DFT results

Q: What does PBEsol + Boltzmann transport with a constant relaxation time give for TlCu2Te2 (thallium copper telluride) (I4/mmm) (structure optimized with r2SCAN) (remark: the same calculation in r2SCAN missed its lab check on Hall coefficients for a constant mean free path; the mean Hall coefficient's sign depends on the scattering that is assumed; so anisotropic that a polycrystal's value can lie far from the mean)?
A: The ordinary weak-field Hall coefficient at 295 K (negative if electron-like) (field along a) is -2.07 ×10⁻¹⁰ m³/C, the ordinary weak-field Hall coefficient at 295 K (negative if electron-like) (field along c) is 2.45 ×10⁻¹⁰ m³/C and the ordinary weak-field Hall coefficient at 295 K (negative if electron-like) (averaged over directions) is -0.560 ×10⁻¹⁰ m³/C.

Task: estimate the HSE06 result for Cu on Ge's site in rutile GeO2 (P42/mnm) (in its lowest form at each charge) (remark: not checked against measurements).
Answer: transition level above valence band (-1/-2) 2.52 eV, pressure coefficient of the transition level's height above the valence band (-1/-2) 39 meV/GPa and pressure coefficient of the transition level's depth below the conduction band (-1/-2) 14 meV/GPa

Task: estimate the GGA-PBEsol result for the 8-formula-unit SrTiO3 perovskite supercell with 4 Ca substituted for Sr (single SQS, (110) film under -2% biaxial strain, space group Pm, pseudocubic axes a ≤ b) (remark: not checked against measurements; the perovskite cell's tilts and polarity may come from its cation order; for one orientation of the dopants; the cell is polar, so this may be a frozen ferroelectric's response; omits the quantum motion that keeps real SrTiO3 non-polar; includes local shifts around the defects).
Answer: ionic polarization from formal charges 26.0 μC/cm²

Task: estimate the LAK on r2SCAN geometries result for an O atom (bonded to 3 In; 3.54 Å from the defect) at an O vacancy (charge +2; the missing O was bonded to 4 In; nearest metals In at 2.3 Å, In at 2.4 Å, In at 2.4 Å, In at 2.8 Å and In at 3.4 Å) in amorphous oxide with a metal composition of In:Ga:Zn = 10:1:1 (remark: such values missed their lab check; a learned potential made the glass; the sign means little, as η is near 1).
Answer: quadrupole coupling C_Q of ¹⁷O 2.28 MHz

Q: What does rev-vdW-DF2 give for adsorbed SiOC(CH3)(CHC(CH3)(O)) on Ir(111)?
A: The net Bader charge on the adsorbate is 0.70 e, the work function change on adsorption (one adsorbate per 1.03 nm²) is -0.91 eV and the highest harmonic wavenumber of the adsorbate is 3047 cm-1.

Q: What does LAK give for an O vacancy in a stack of monoclinic HfO2(001) between TaN(001) electrodes (2.0 Å from the electrode's outer plane at interface 1, at a site bonded to 2 Hf + 1 Ta, 7.5×10¹³ per cm²) (remark: one site in one model; the defect moves or rebonds away from this site; not checked against measurements)?
A: The formation energy at the electrode's Fermi level (against O2 molecules) is 4.86 eV, the scavenging energy to move this site's O into the electrode (negative if favourable) (between the electrode's inner atoms) is 2.73 eV, the scavenging energy to move this site's O into the electrode (negative if favourable) (in a vacancy of N that the electrode already has) is 2.68 eV and the energy to move this site's O to the nearer interface (negative if favourable) is -1.37 eV.

Task: estimate the r2SCAN ΔSCF on r2SCAN+rVV10 geometries result for a surface Al atom (bonded to 3 N, and to C of the adsorbate; 0.1 Å above the adsorbate-free surface's top heavy atom) beside reacted AlMe3 (split into C2H6Al (on Al and N) and CH3 (on Al)) on bare AlN(10-10) (coverage 1.08 per nm²) (remark: its lab check passed, but had no case like this; other products may be lower).
Answer: core-level Al 2p3/2 binding-energy shift (relative to the substrate's own line) -0.08 eV, initial-state part of the Al 2p3/2 shift (relative to the substrate's own line) -0.21 eV and final-state (screening) part of the Al 2p3/2 shift (relative to the substrate's own line) 0.13 eV

Task: estimate the optB88-vdW//rev-vdW-DF2 result for the reaction 3 Rh(acac)(CO)2(g) + 4/3 Si3H8(g) → Rh3Si4(s) + 3 CH3CCH(g) + 3 CH2CO(g) + 6 CO(g) + 23/6 H2(g) + 3 H2O(g) (acac: acetylacetonate) (remark: this method missed its lab check, putting depositions too far uphill).
Answer: electronic reaction energy 8.10 eV, reaction free energy with each gas at 1 bar (200 °C) -2.61 eV, reaction free energy with each gas at 1 bar (300 °C) -4.64 eV and reaction free energy with each gas at 1 bar (400 °C) -6.65 eV

Q: What does r²SCAN give for Si at the coincidence interface of Mo(110) with N-terminated TiN(111) (most stable site, one solute atom per 0.98 nm², matched at 14:13 surface cells, rotated by 0.8°, TiN strained by 0.2% and -2.7%) (remark: an idealized interface, with no sites tried inside the TiN)?
A: The shortest Si-Mo distance from the solute is 2.64 Å, the Bader charge of the Si solute is -0.56 e and the Voronoi volume of the Si solute is 15.8 Å³.

Q: What does transition-state theory on HSE06-D3(BJ)//r2SCAN+rVV10 give for the reaction [C7H5O2]* + MoCl5 → Cl* + [C7H5O2]MoCl4 at a full inhibitor layer of benzoic acid (bound by PhCOOH + NH2* → C7H5O2* + NH3; 4.3 per nm²), less one molecule per cell, on amorphous Si3N4 with 4.3 NH2 and 4.3 NH per 100 Å² of surface (lateral cell area 1.16 nm², under 10 Pa of gas) (remark: not checked against measurements; its edge-sharing tetrahedra may be unusually reactive; its electronic state is in doubt; one patch of a glass that a learned potential made; the slab has a lower form; with estimated vibrations)?
A: The log10 of the rate constant of the reaction from the adsorbed state in s⁻¹ (400 °C) is -5.3.

Q: What does ωB97M-V//r2SCAN+rVV10 give for the reaction O-[C3H9Si]* + Ta(NMe2)5 → O-Ta(NMe2)4* + [C3H9Si]NMe2 (Ta(NMe2)5 = pentakis(dimethylamido)tantalum) at a full inhibitor layer of (dimethylamino)trimethylsilane (bound by SiMe3(NMe2) + H* → SiC3H9* + C2H7N; 2.8 per nm²), less one molecule per cell, on a-SiO2 (4.1 OH/nm²) (slab cell with a surface area of 1.45 nm²) (remark: not checked against measurements; a higher saddle may lie on the way; one patch of a glass that a learned potential made; the slab has a lower form)?
A: The transition-state energy (relative to the separated reactants) is 1.91 eV and the activation barrier (from the adsorbed state) is 2.73 eV.

Q: What does PBE0-D3(BJ)//ωB97X-D3(BJ) give for the gas-phase dissociative ionization e⁻ + MnBr(CO)5 → MnBr(CO)4 + CO⁺ + 2 e⁻ (remark: not checked against measurements)?
A: The thermochemical threshold energy at 0 K is 15.25 eV.